DFT results

WCr2Al in Fm-3m by DFT (r2SCAN) => unscreened free-electron (Drude) plasma energy 1.73 eV, position of the lowest plasmon resonance 21.79 eV, absorptance averaged over the solar spectrum in the opaque limit 48 %, luminous transmittance T_lum for a 10 nm thin film 19 %, ⟨ε_2^inter⟩ (800–2500 nm) 24